| crystal | symmetry | case | method | remark | result |
|---|---|---|---|---|---|
| threefold-coordinated Si atom bonded to two Ge and one O close to the interface between a HfO2/SiO2 bilayer and Si0.75Ge0.25(001) epitaxially strained to Si | - | 0.4 Å into the Si0.75Ge0.25 from interface 4, the lower (001) face of Si0.75Ge0.25 against SiO2, total charge 0, reaction: Si• + HCl → Si-Cl + H | r2SCAN | one path at one site in one model; not checked against measurements | reaction energy from separated reactants to separated products 0.11 eV |
| In2O3 with an amorphous structure | - | O atom (bonded to 4 In; 3.50 Å from the defect) at interstitial H (charge +1; as a hydroxyl; nearest metals In at 2.7 Å, In at 2.7 Å, In at 2.7 Å, In at 3.2 Å and In at 3.8 Å) | LAK on r²SCAN geometries | such values missed their lab check; a learned potential made the glass; the structure isn't a minimum in HSE06 | quadrupole coupling C_Q of ¹⁷O 2.01 MHz |
| RuTi | Pm-3m | Cl trapped at a vacancy of Ti, Cl next to 8 Ru and 5 Ti | RPBE on rescaled r²SCAN geometries | not checked against measurements | binding energy of interstitial Cl to the vacancy (positive if they attract, without zero-point energy) 3.77 eV; binding energy of interstitial Cl to the vacancy (positive if they attract, with zero-point energy from r2SCAN) 3.81 eV |
| 4H-SiC | P63mc, #186 | Ge on the Si site, 4H polytype, hexagonal (h) Si site, neutral | r²SCAN + T-matrix | not checked against measurements | lowest resonant phonon-scattering frequency (sharp or broad, from the scattering phase shifts) 6.8 THz |
| NH2/InAs(110) adsorption system with a bare substrate | - | coverage 0.64 per nm², intact | RPBE-D3//r²SCAN+rVV10 | the same calculation in r2SCAN+rVV10 missed its lab check | adsorption energy (negative if bound) -1.40 eV |
| the reaction Ru(dmbd)(CO)3* → Ru(dmbd)(CO)2* + CO* on Ru(0001) precovered with 3.8 CO per nm² | - | 1.59 nm² cell, dmbd: 2,3-dimethylbutadiene | optB88-vdW//rev-vdW-DF2 | the same calculation in rev-vdW-DF2 missed its lab check on clean surfaces' barriers | energy of the transition state relative to the gas-phase reactant -3.35 eV |
| the transition state of the gas-phase protolysis SiH2I2 + (CH3)3CNH2 → SiHI2NHC(CH3)3 + H2 | - | singlet path | ωB97X-D3(BJ) | - | magnitude of the imaginary frequency 1574 cm-1; Si-H distance (additional bond between the two reactants) 1.85 Å; Si-H Mayer bond order (additional bond between the two reactants) 0.20; total Hirshfeld charge on the first reactant's atoms -0.18 e |
| Pt2Si | I4/mmm, #139 | in tension along [001], other stresses relaxed | r2SCAN | this method missed its lab check; in r2SCAN an instability sets in before the peak | ideal tensile strength (first peak of the true stress) 35.3 GPa; ratio of the ideal strength to the Young's modulus 0.210 |
| amorphous gallium zinc oxide with an atomic Ga:Zn ratio of 1:2 | - | Zn atom (bonded to 4 O; 3.56 Å from the defect) at interstitial H (charge -1; as H on metal; nearest metals Zn at 1.6 Å, Zn at 1.6 Å, Ga at 3.0 Å, Zn at 3.5 Å and Zn at 3.6 Å) | r2SCAN | such values missed their lab check; a learned potential made the glass; usually not the lowest form at this charge; includes a lasting rearrangement of the glass | quadrupole coupling C_Q of ⁶⁷Zn 18.0 MHz; field-gradient asymmetry η 0.03 |
| complex formation equilibrium [Fe(H2O)6]³⁺ + C7H4O3²⁻ ⇄ [Fe(C7H4O3)(H2O)4]⁺ + 2 H2O in aqueous medium | - | ligand, in any protonation state: salicylate | r²SCAN-D4/SMD//B3LYP-D4 with no outer waters | the same calculation in ωB97M-V/SMD missed its lab check; the method's mean absolute error on like measurements is 10.1 log units | log10 of the binding constant at 25 °C 42.4 |
| O interstitial defect near the Al2O3–GaN(0001) interface | - | 0.1 Å into the amorphous Al2O3 from interface 2, the N face, (000-1), of GaN against Al2O3, bonded to 3 Al at charge 0, bonded to 3 Al at charge -2 | HSE06 | one site in one model; the defect moves or rebonds away from this site; its depth differs with its charge | net spin moment (charge state -1) 1 μB; length of the O atom's shortest bond, to Al (charge state -1) 1.816 Å; intrinsic atomic orbital (IAO) charge of the O atom (charge state -1) -0.87 e; largest Hirshfeld spin of one atom, on O (charge state -1) 0.71 μB |
| Ge-I | - | monovacancy next to a substitutional In impurity, in its lowest form at each charge | DD-r²SCAN | - | lowest principal value of the elastic dipole (positive if it expands the crystal) (charge 0) -15.6 eV; middle principal value of the elastic dipole (positive if it expands the crystal) (charge 0) -5.9 eV; highest principal value of the elastic dipole (positive if it expands the crystal) (charge 0) -0.5 eV |
| bilayer of HfSSe (S-Hf-Se from the bottom) sliding from AbC AcB to AbC BaC stacking | - | sites lettered from the bottom, anions in capitals | LDA | not checked against measurements | peak interlayer shear stress (out of AbC BaC stacking) 279 MPa |
| anatase TiO2 | I41/amd | Y on Ti's site next to Y on Ti's site, charge -1, spin 1/2, about C1 symmetry, nucleus: O with 3 Ti at 1.93 to 1.97 Å, 2.76 Å from the atom with the most spin, mean of 2 alike | DD-PBE0 on HSE06 geometries | - | isotropic ¹⁷O hyperfine coupling a -5.55 MHz; axial ¹⁷O hyperfine coupling b (A∥ = a + 2b) -4.40 MHz; quadrupole coupling eQVzz/h of ¹⁷O -1.10 MHz; net spin on the atom (in its Voronoi cell) 0.024 electrons |
| O3 on the (111) surface of iridium precovered with 2.9 PF3 species per nm² | - | 1.03 nm² cell | r²SCAN+rVV10//rev-vdW-DF2 | the same calculation in rev-vdW-DF2 missed its lab check on clean surfaces; a stray imaginary mode, so a lower structure may lie near; an adsorbed state may be short-lived; it may split as it lands | adsorption energy (negative if bound) -3.12 eV; change in adsorption energy from the clean surface (positive if weaker) -0.05 eV |
| one chlorine atom introduced into the amorphous Ru80P20 structure | - | in one cell, at the highest saddle of the easiest endless path, with nearby atoms Ru 2.20, Ru 2.24, Ru 2.24, Ru 2.27, Ru 2.29, Ru 2.74 Å away, without zero-point energy | RPBE on rescaled r²SCAN geometries | not checked against measurements; a most stable site has a host atom moved to another place, and a lower one may have been missed; for H in metallic glasses such barriers are mostly above the measured ones; a learned potential made the glass | activation energy of diffusion 2.53 eV |
| Ge3N4 | P63/m, #176 | β-Si3N4-type structure, in shear on (01-10) along [0001], other stresses relaxed | RPBE | the same calculation in r2SCAN missed its lab check | ideal shear strength (first peak of the true stress) 11.2 GPa |
| Zn_6 cluster on α-cristobalite SiO2(101) with 4.9 single silanols per nm² | - | lowest form found, unreacted with the surface | r²SCAN+rVV10 | this method missed its lab check; a larger cell may hold a lower, longer shape | energy to detach one atom as an isolated adatom 0.40 eV |
| Mn substituting for Cu at the Σ5 (210)[001] symmetric tilt grain boundary in fcc Cu | - | one Mn atom per 0.14 nm² of boundary, pulled along its normal at 0 K with the lateral lattice held, 30-site bicrystal 3.6 Å across at its narrowest with boundaries 12 Å apart | PBEsol | not checked against measurements; too small to tell from the scatter between runs | change in the ideal tensile strength from the clean boundary's -3.9 % |
| rutile GeO2 | P42/mnm, #136 | N on the O site next to N on the O site, charge +1, spin 1/2, about C1 symmetry, nucleus: Ge with 5 O at 1.84 to 1.93 Å and 1 N at 1.93 Å, 1.93 Å from the atom with the most spin | r²SCAN on HSE06 geometries | this charge is never the stable one; the isotropic part lacks core polarization | isotropic ⁷³Ge hyperfine coupling a 15.5 MHz; axial ⁷³Ge hyperfine coupling b (A∥ = a + 2b) 0.45 MHz |
| unfunctionalized (0001) face of hexagonal La2O3 | - | O atom (bonded to C; O-C 1.14 Å) of intact adsorbed Mo(CO)6, coverage 0.83 per nm² | r²SCAN+rVV10 | a bond of the surface opens | height above the adsorbate-free surface's top heavy atom 5.2 Å |
| amorphous In-Ga-Zn-O (In:Ga:Zn = 2:1:1) | - | Ga atom (bonded to 5 O; 3.91 Å from the defect) at an O vacancy holding one H (charge +1; as H on metal; the missing O was bonded to 3 In and 1 Zn; nearest metals In at 2.0 Å, Zn at 2.0 Å, In at 2.3 Å, In at 2.4 Å and Ga at 3.2 Å) | HSE06 on r²SCAN geometries | such values missed their lab check; a learned potential made the glass | quadrupole coupling C_Q of ⁷¹Ga 14.4 MHz |
| an O vacancy near the interface of orthorhombic Hf0.5Zr0.5O2(100) on amorphous Al2O3 | - | 1.3 Å into the amorphous Al2O3 from interface 1, at a site bonded to 3 Al | r2SCAN | one site in one model; shallow levels aren't counted; includes a wider rearrangement of the stack; a lower structure may be missing | stable charge with the Fermi level at the VBM of orthorhombic Hf0.5Zr0.5O2 2 e; stable charge with the Fermi level at the CBM of orthorhombic Hf0.5Zr0.5O2 0.00 e |
| GaAl3P4 | P-43m, #215 | Ag on the Ga site, an ordered alloy | HSE06 | - | highest stable charge 1 e; lowest stable charge -2 e |
| β-Ga2O3 | - | Li interstitial next to Li on the Ga site, charge 0, spin 1/2, on the Ga site with 4 O at a mean 1.84 Å, about C1 symmetry, nucleus: Li with 3 O at 1.79 to 1.95 Å, 1 Li at 2.24 Å and 1 Ga at 2.49 Å, part of the defect, 3.14 Å from the atom with the most spin | DD-PBE0 on HSE06 geometries | a lower, rearranged state exists; the sign means little, as η is near 1 | quadrupole coupling eQVzz/h of ⁷Li 0.34 MHz |
| amorphous-phase LaAlO3 | - | reaction Al-O + NH3 → Al-NH2 + H-O of one molecule with one Al-O bond, at one 1.81 Å bond picked as typical, with the attacked Al bonded to 4 O, and the leaving O to 2 Al and 2 La at angles of 94°, 97° and 158° to the bond | transition-state theory on r²SCAN+rVV10 | not checked against measurements; a learned potential made the glass; other bonds change too; may be several orders of magnitude too high; the search is unsure in glasses with a metal; rough, as the saddle's unstable mode wasn't resolved; the attacked bond doesn't fully break; no tunnelling or back reaction | log10 of the rate per bond in s⁻¹ (in equilibrium with the gas at 1 bar, 25 °C) -32.4 |
| hydroxylated α-Al2O3(1-102), with 4.1 terminal OH and 4.1 bridging OH per nm², after adsorbing 3.3 HCl per nm² | - | 1.22 nm² cell | r²SCAN+rVV10 | the starting surface has a lower form | highest occupied level of the slab's upper half (relative to vacuum) -6.93 eV; lowest unoccupied level of the slab's upper half (relative to vacuum) -1.47 eV |
| reaction Mo(CH2CHCH2)Cp(CO)2* + O* → Mo(CH2CHCH2)Cp(CO)* + CO2* on Mo(110) precovered with 4.6 O per nm² | - | 1.75 nm² cell | rev-vdW-DF2 | this method missed its lab check on clean surfaces' barriers; the barrier may be too high, as the path starts above the reactants' lowest state; the clean surface's cell may differ in width | energy of the transition state less that on the clean surface, both relative to the gas 1.26 eV |
| Si-I | - | H interstitial next to a substitutional S impurity, charge 0, spin 1/2, about C3v symmetry, nucleus: H with 1 Si at 1.52 Å, part of the defect, 5.9 Å from the atom with the most spin | r²SCAN on HSE06 geometries | the cell is far too small for this state | isotropic ¹H hyperfine coupling a 7.10 MHz; axial ¹H hyperfine coupling b (A∥ = a + 2b) 0.10 MHz; net spin on the atom (in its Voronoi cell) 0.003 electrons |
| aluminum-doped α-Ga2O3 (R-3c), 3.12% Ga-site substitution, 1.3×10²¹ cm⁻³ | - | periodic array of neutral dopants, at the undoped r2SCAN lattice, no spin-orbit coupling | r2SCAN | not checked against measurements | band velocity relative to the undoped band's (corrected for the array's band folding, conduction band, at the level that one electron per dopant would reach) 0.99; spectral weight kept by the unfolded band (conduction band, at the level that one electron per dopant would reach) 99 %; share of the band on Al (conduction band, at the level that one electron per dopant would reach) 0.4 %; share of the band on the replaced atom before doping (conduction band, at the level that one electron per dopant would reach) 1.6 % |
| amorphous indium zinc oxide with an atomic In:Zn ratio of 1:1 | - | O atom (neighbours Zn at 1.94 Å (which has 4 O), Zn at 2.04 Å (4 O), In at 2.17 Å (6 O), In at 2.45 Å (4 O); 3.85 Å from the defect) at an O vacancy (charge 0; the missing O was bonded to 1 In and 2 Zn; nearest metals Zn at 1.7 Å, In at 1.8 Å, Zn at 2.3 Å, Zn at 3.4 Å and Zn at 3.5 Å) | LAK on r²SCAN geometries | such values missed their lab check; a learned potential made the glass; the structure isn't a minimum in HSE06 | quadrupole coupling C_Q of ¹⁷O -2.21 MHz; field-gradient asymmetry η 0.49 |
| O interstitial near the amorphous SiO2/amorphous InGaZnO4 interface | - | 4.7 Å into the amorphous InGaZnO4 from interface 1, bonded to 1 In + 1 O + 1 Zn at charge +2, bonded to 1 Ga + 1 In + 1 Zn at charge -2 | TASK | one site in one model; not converged with the cell's size; its depth differs with its charge; the same calculation in HSE06 missed its lab check | effective correlation energy U (charge +1) 0.80 eV; effective correlation energy U (charge 0) 1.03 eV |